Simulation summary

At the r²SCAN level, Cu on Al's site in InAlP2 (P-4m2) shows a QTAIM charge of the Cu atom with the defect in the +1 charge state of 0.41 e, a QTAIM charge of the Cu atom with the defect in the 0 charge state of 0.41 e, a QTAIM charge of the Cu atom with the defect in the -1 charge state of 0.39 e and a QTAIM charge of the Cu atom with the defect in the -2 charge state of 0.30 e.

At the r2SCAN+rVV10 level, the Cu_i defect in stibnite (Sb2S3) shows a QTAIM charge of the Cu atom with the defect in the +3 charge state of 0.61 e, a QTAIM charge of the Cu atom with the defect in the +1 charge state of 0.48 e, a QTAIM charge of the Cu atom with the defect in the -1 charge state of 0.43 e and a QTAIM charge of the Cu atom with the defect in the -3 charge state of 0.43 e.

At the r2SCAN+rVV10 level, the Cu_Bi defect in BiSbTe3 (No. 10) (ordered alloy) shows a QTAIM charge of the Cu atom with the defect in the -2 charge state of 0.21 e.